ScNiSn (F-43m) was studied in DFT-HSE06 (remark: doubtful: it includes the strain energy of another functional's geometry), where its formation energy equals -0.69 eV/atom.
Within DFT (LDA), the BiGaO3 (11-20) surface (R-3) (10.3 Å thin film) is found to have a theoretical band gap of 2.73 eV.